First-principles data

| Compound | Symmetry | Method | net magnetization [μ_B/atom] |
|---|---|---|---|
| TiVPtZn | F-43m, No. 216 | r²SCAN | 0.75 |
| Ag2MgSbSe4 | I-4, No. 82 | r2SCAN+rVV10 | 0.07 |
| C16H20MnN8O6 | P-1, No. 2 | r2SCAN+rVV10 | 0.10 |
| La6FeCl11 | C2/m, No. 12 | r2SCAN+rVV10 | 0.00 |